pristine MgO(100), surface Mg atom (bonded to 5 O; 2.2 Å below the adsorbate-free surface's top heavy atom) beside intact adsorbed Mo(CO)6, 0.71 nm⁻² coverage by r2SCAN ΔSCF on r2SCAN+rVV10 geometries (remark: its lab check passed, but had no case like this; a bond of the surface opens) => core-level Mg 2p3/2 binding-energy shift (relative to the substrate's own line) 0.46 eV, initial-state part of the Mg 2p3/2 shift (relative to the substrate's own line) 0.51 eV, final-state (screening) part of the Mg 2p3/2 shift (relative to the substrate's own line) -0.05 eV